Simulation summary

| compound | space group | system | theory | remark | result |
|---|---|---|---|---|---|
| CNTi2 | C2/m | -1.5% strain applied along the [100] axis | DFT-r2SCAN | - | longest C bond length in the first coordination shell 2.140 Å; strain averaged over the two transverse directions 0.315 % |
| Fe2Hf | Fd-3m | moments aligned ↑↑↓↓ | r2SCAN+SOC | - | DOS within ~0.2 eV of EF 1.017 states/eV per atom; highest spin moment of any atom 1.684 μ_B; max. abs. orbital moment on a single atom 0.038 μ_B |
| C13H10N4Te5 | C2 | -1.5% (010) biaxial strain | PET-OMAD-S+D3(BJ) (machine-learned potential) | doubtful: it relaxed to a cell whose proportions differ from the given one's by over 8% | energy relative to the unstrained structure 0.826 meV atom⁻¹; average in-plane stress (tensile positive) -0.699 GPa |
| Ba2MoO6W | Fm-3m | - | MS2 | doubtful: the cell isn't fully relaxed | volume per atom 13 Å3/atom |
| Sc5SiTe4 | I4/m | - | DFT-r2SCAN | - | volume per atom 25 Å3/atom |
| La3MgRu | Pm-3m | +1% (001) biaxial strain | DFT-PBEsol | - | DOS within ~0.2 eV of EF 0.948 states/eV per atom; energy relative to the unstrained structure 1.785 meV atom⁻¹; average in-plane stress (tensile positive) 0.887 GPa |
| C18H12N4 | P-1 | under 2 GPa pressure | r2SCAN+D3(BJ) | - | longest C bond length in the first coordination shell 1.436 Å; ΔV/V -11.60 % |
| C4H4O2 | P21 | - | rVV10 | - | electron effective mass 1.85 m_e |
| Sr2GaP2O8F2 | P21/c | -0.75% biaxial strain in the (001) plane | DFT-r2SCAN | - | unit-cell edge length a 8.088 Å; b 7.241 Å; lattice parameter c 13.56 Å; density ρ 4.124 g/cm^3; average nearest-neighbor distance 1.725 Å; shortest bond length from Ga to its first coordination sphere 1.877 Å |
| C2CdGaZr4 | P-6m2 | - | DFT-HSE06 | - | theoretical bandgap energy 0.0 eV |
| In2O6PbSn | R-3 | under 1.5 GPa pressure | r2SCANh | - | theoretical bandgap energy 3.1 eV |
| Cs2TlInCl6 | P4/mmm | - | LAK | - | theoretical bandgap energy 0.0 eV |